First-principles data

| Formula | Case | Theory | Remark | Electronic energy of the singlet relative to the triplet [eV] |
|---|---|---|---|---|
| gaseous Ru(CO) | name: carbonylruthenium | B2GP-PLYP-D3(BJ)//ωB97X-D3(BJ) | the singlet is spin-contaminated, so the true gap is probably about twice this | 0.34 |